With r2SCAN+rVV10, we obtain for copper stannate [R3̄c] a density of 6.77 g/cm³, an energy above competing phases of 176 meV/atom and a cohesive energy of 4.55 eV/atom.